First-principles data

formula; symmetry; system; theory; remark; result
Ba5Ga5Sn; P-6m2; r2SCAN structure; LAK; -; "a-axis ρ₀λ figure of merit in the constant-mean-free-path approximation 36.1 ×10⁻¹⁶ Ω m²; ρ₀λ product along c (constant mean free path approximation) 43.5 ×10⁻¹⁶ Ω m²; ρ0λ from the directionally averaged conductivity in the constant-mean-free-path approximation 38.3 ×10⁻¹⁶ Ω m²"
orthorhombic LaMgRh; Pnma; r2SCAN-optimized geometry with lattice parameters b < a < c; r²SCAN; -; "a-axis ρ₀λ figure of merit in the constant-mean-free-path approximation 29.3 ×10⁻¹⁶ Ω m²; ρλ along the b axis at constant λ 19.0 ×10⁻¹⁶ Ω m²; ρ₀λ product along c (constant mean free path approximation) 43.0 ×10⁻¹⁶ Ω m²; ρ0λ from the directionally averaged conductivity in the constant-mean-free-path approximation 27.3 ×10⁻¹⁶ Ω m²"
hexagonal Al₃Ge₂NiY₃; P6̄2m; r2SCAN lattice parameters and atomic positions; r²SCAN; -; "a-axis ρ₀λ figure of merit in the constant-mean-free-path approximation 19.1 ×10⁻¹⁶ Ω m²; ρ₀λ product along c (constant mean free path approximation) 30.7 ×10⁻¹⁶ Ω m²; ρ0λ from the directionally averaged conductivity in the constant-mean-free-path approximation 21.9 ×10⁻¹⁶ Ω m²"
hexagonal ordered Mg₀.₇₅Hg₀.₂₅; P6₃/mmc; r2SCAN lattice parameters and atomic positions; r²SCAN; -; "a-axis ρ₀λ figure of merit in the constant-mean-free-path approximation 18.3 ×10⁻¹⁶ Ω m²; ρ₀λ product along c (constant mean free path approximation) 24.9 ×10⁻¹⁶ Ω m²; ρ0λ from the directionally averaged conductivity in the constant-mean-free-path approximation 20.0 ×10⁻¹⁶ Ω m²"
W2CoB2; Immm; r2SCAN structure, axes a < b < c; LAK; -; "a-axis ρ₀λ figure of merit in the constant-mean-free-path approximation 10.4 ×10⁻¹⁶ Ω m²; ρλ along the b axis at constant λ 7.97 ×10⁻¹⁶ Ω m²; ρ₀λ product along c (constant mean free path approximation) 15.0 ×10⁻¹⁶ Ω m²; ρ0λ from the directionally averaged conductivity in the constant-mean-free-path approximation 10.4 ×10⁻¹⁶ Ω m²"
orthorhombic C₂MoY; Pnma; r2SCAN-optimized geometry with lattice parameters b < a < c; r²SCAN; -; "a-axis ρ₀λ figure of merit in the constant-mean-free-path approximation 28.2 ×10⁻¹⁶ Ω m²; ρλ along the b axis at constant λ 16.7 ×10⁻¹⁶ Ω m²; ρ₀λ product along c (constant mean free path approximation) 20.4 ×10⁻¹⁶ Ω m²; ρ0λ from the directionally averaged conductivity in the constant-mean-free-path approximation 20.8 ×10⁻¹⁶ Ω m²"
cubic HfIr₃; Pm3̄m; -; r²SCAN + SOC; not checked against measurements; ρ₀λ product (constant mean free path approximation) 8.99 ×10⁻¹⁶ Ω m²
AlB2-type B₂Sc; P6/mmm; -; HSE; not checked against measurements; "a-axis ρ₀λ figure of merit in the constant-mean-free-path approximation 11.0 ×10⁻¹⁶ Ω m²; ρ₀λ product along c (constant mean free path approximation) 12.6 ×10⁻¹⁶ Ω m²; directionally averaged resistivity–mean free path product, constant-λ approximation 11.5 ×10⁻¹⁶ Ω m²"
hexagonal CdLaPd; P6̄2m; r2SCAN lattice parameters and atomic positions; GGA-PBEsol; -; "a-axis ρ₀λ figure of merit in the constant-mean-free-path approximation 22.7 ×10⁻¹⁶ Ω m²; ρ₀λ product along c (constant mean free path approximation) 12.4 ×10⁻¹⁶ Ω m²; ρ0λ from the directionally averaged conductivity in the constant-mean-free-path approximation 17.8 ×10⁻¹⁶ Ω m²"
B2 CuSc; Pm3̄m; -; RPBE; not checked against measurements; ρ₀λ product (constant mean free path approximation) 9.98 ×10⁻¹⁶ Ω m²
BaAg2Sn2; I4/mmm; r2SCAN structure; HSE; -; "a-axis ρ₀λ figure of merit in the constant-mean-free-path approximation 19.3 ×10⁻¹⁶ Ω m²; ρ₀λ product along c (constant mean free path approximation) 13.0 ×10⁻¹⁶ Ω m²; ρ0λ from the directionally averaged conductivity in the constant-mean-free-path approximation 16.6 ×10⁻¹⁶ Ω m²"
γ-MoNi₃; -; a < b setting; TASK; not checked against measurements; "a-axis ρ₀λ figure of merit in the constant-mean-free-path approximation 20.8 ×10⁻¹⁶ Ω m²; ρλ along the b axis at constant λ 4.73 ×10⁻¹⁶ Ω m²; ρ₀λ product along c (constant mean free path approximation) 29.4 ×10⁻¹⁶ Ω m²; directionally averaged resistivity–mean free path product, constant-λ approximation 10.2 ×10⁻¹⁶ Ω m²"
1T'-MoTe₂; -; r2SCAN-optimized geometry with lattice parameters b < a < c; GGA-PBEsol; without dispersion, so weakly bound layers or chains may lie too far apart; ρ0λ from the directionally averaged conductivity in the constant-mean-free-path approximation 108 ×10⁻¹⁶ Ω m²
L10 PdZn; P4/mmm; r2SCAN lattice parameters and atomic positions; GGA-PBEsol; -; "a-axis ρ₀λ figure of merit in the constant-mean-free-path approximation 14.8 ×10⁻¹⁶ Ω m²; ρ₀λ product along c (constant mean free path approximation) 7.23 ×10⁻¹⁶ Ω m²; ρ0λ from the directionally averaged conductivity in the constant-mean-free-path approximation 11.0 ×10⁻¹⁶ Ω m²"
ZrOs2; P63/mmc; r2SCAN structure; LAK; -; "a-axis ρ₀λ figure of merit in the constant-mean-free-path approximation 20.2 ×10⁻¹⁶ Ω m²; ρ₀λ product along c (constant mean free path approximation) 11.0 ×10⁻¹⁶ Ω m²; ρ0λ from the directionally averaged conductivity in the constant-mean-free-path approximation 15.8 ×10⁻¹⁶ Ω m²"
A15 Nb3Os; Pm-3n; r2SCAN structure; r²SCAN; -; ρ₀λ product (constant mean free path approximation) 10.8 ×10⁻¹⁶ Ω m²
MgZn2-type BaMg₂; -; r2SCAN lattice parameters and atomic positions; LAK; -; "a-axis ρ₀λ figure of merit in the constant-mean-free-path approximation 18.3 ×10⁻¹⁶ Ω m²; ρ₀λ product along c (constant mean free path approximation) 54.7 ×10⁻¹⁶ Ω m²; ρ0λ from the directionally averaged conductivity in the constant-mean-free-path approximation 23.6 ×10⁻¹⁶ Ω m²"
orthorhombic BaGe₂Li; Pnma; r2SCAN-optimized geometry with lattice parameters b < a < c; r²SCAN; -; "a-axis ρ₀λ figure of merit in the constant-mean-free-path approximation 24.0 ×10⁻¹⁶ Ω m²; ρλ along the b axis at constant λ 30.5 ×10⁻¹⁶ Ω m²; ρ₀λ product along c (constant mean free path approximation) 352 ×10⁻¹⁶ Ω m²; ρ0λ from the directionally averaged conductivity in the constant-mean-free-path approximation 38.8 ×10⁻¹⁶ Ω m²"
Heusler AlCu₂Ti; -; -; RPBE; not checked against measurements; ρ₀λ product (constant mean free path approximation) 11.8 ×10⁻¹⁶ Ω m²
orthorhombic NiSi; Pmmn; relaxed using the r2SCAN functional, a the shortest axis and c the longest; LAK; -; "a-axis ρ₀λ figure of merit in the constant-mean-free-path approximation 14.9 ×10⁻¹⁶ Ω m²; ρλ along the b axis at constant λ 16.6 ×10⁻¹⁶ Ω m²; ρ₀λ product along c (constant mean free path approximation) 11.3 ×10⁻¹⁶ Ω m²; ρ0λ from the directionally averaged conductivity in the constant-mean-free-path approximation 13.9 ×10⁻¹⁶ Ω m²"
cubic CuLi₂Sn; F4̄3m; r2SCAN lattice parameters and atomic positions; r²SCAN; -; ρ₀λ product (constant mean free path approximation) 11.1 ×10⁻¹⁶ Ω m²
monoclinic PdSe₆Ta₂; C2/m; r2SCAN-relaxed structure, b < c < a; LAK; without dispersion, so weakly bound layers or chains may lie too far apart; ρ0λ from the directionally averaged conductivity in the constant-mean-free-path approximation 100 ×10⁻¹⁶ Ω m²
tetragonal N₅Nb₄; I4/m; r2SCAN lattice parameters and atomic positions; r²SCAN; -; "a-axis ρ₀λ figure of merit in the constant-mean-free-path approximation 35.0 ×10⁻¹⁶ Ω m²; ρ₀λ product along c (constant mean free path approximation) 7.12 ×10⁻¹⁶ Ω m²; ρ0λ from the directionally averaged conductivity in the constant-mean-free-path approximation 15.2 ×10⁻¹⁶ Ω m²"
tetragonal LaOs₂Si₂; I4/mmm; -; HSE; not checked against measurements; "a-axis ρ₀λ figure of merit in the constant-mean-free-path approximation 25.1 ×10⁻¹⁶ Ω m²; ρ₀λ product along c (constant mean free path approximation) 10.1 ×10⁻¹⁶ Ω m²; directionally averaged resistivity–mean free path product, constant-λ approximation 16.7 ×10⁻¹⁶ Ω m²"